[r²SCAN + SOC] Ba4KSb3O (space group I4/mcm), electrons (remark: The undoped crystal's own electrons and holes change the coefficient by 10 μV/K or more up to 10¹⁸ per cm³ at 900 K, and the second set's often at heavier doping and lower temperature too. Those values hang on the gap, and on giving electrons and holes the same relaxation time. r2SCAN usually makes a gap too narrow. HSE06 gives these bands a gap of 1.59 eV): Seebeck coefficient at 300 K (doping 1e+18 per cm³) = -705 μV/K, Seebeck coefficient at 300 K (doping 1e+19 per cm³) = -506 μV/K, Seebeck coefficient at 300 K (doping 1e+20 per cm³) = -307 μV/K, Seebeck coefficient at 300 K (doping 1e+21 per cm³) = -102 μV/K
[HSE] Pr2NCl3 (space group Ibam), holes: Seebeck coefficient at 600 K (doping 1e+18 per cm³) = 781 μV/K, Seebeck coefficient at 600 K (doping 1e+19 per cm³) = 583 μV/K, Seebeck coefficient at 600 K (doping 1e+20 per cm³) = 384 μV/K, Seebeck coefficient at 600 K (doping 1e+21 per cm³) = 187 μV/K
[HSE06 + SOC] Bi2RuNiZr2 (space group I-42d): undoped Seebeck coefficient (a, 600 K) = -99 μV/K, undoped Seebeck coefficient (a, 900 K) = -88 μV/K, undoped Seebeck coefficient (c, 600 K) = 204 μV/K, undoped Seebeck coefficient (c, 900 K) = 146 μV/K
[r²SCAN+U] Mn4SiO7 (space group P63), 600 K: frequency below which heat is carried in 100 nm grains (50%) = 81 cm-1, frequency below which heat is carried in 100 nm grains (90%) = 298 cm-1
[r²SCAN+rVV10] AlGaAg2Se4 (space group I-4): rms displacement at 298 K (Ag, c) = 0.192 Å, rms displacement at 298 K (Ag, perpendicular to c) = 0.186 Å, rms displacement at 298 K (Ga, c) = 0.119 Å, rms displacement at 298 K (Ga, perpendicular to c) = 0.117 Å, rms displacement at 298 K (Al, c) = 0.116 Å, rms displacement at 298 K (Al, perpendicular to c) = 0.115 Å
[r²SCAN] ScAl3N4 (space group Cm): vibrational free energy (50 K) = 90 meV/atom, vibrational free energy (100 K) = 90 meV/atom, vibrational free energy (200 K) = 86 meV/atom, vibrational free energy (298 K) = 76 meV/atom, vibrational free energy (600 K) = 17 meV/atom, vibrational free energy (1000 K) = -114 meV/atom
[r²SCAN+rVV10 and r²SCAN] ordered GeSe0.5S0.5 (space group Pmc21): strongest Raman line = 176 cm-1, strongest Raman line percent of area = 26, strongest Raman line efficiency = 16000 ×10⁻⁹ per cm per sr, total Raman efficiency = 62000 ×10⁻⁹ per cm per sr, mean electronic permittivity = 11.83
[r²SCAN] CsCl-type YTl (space group Pm-3m): plasma energy = 4.3 eV, root mean square Fermi speed = 0.53 ×10⁶ m/s, coupling weighted logarithmic mean phonon energy = 8.1 meV, coupling weighted root mean square phonon energy = 10 meV, lambda times mean square phonon energy = 37 meV², phonon energy below which half of lambda lies = 7.3 meV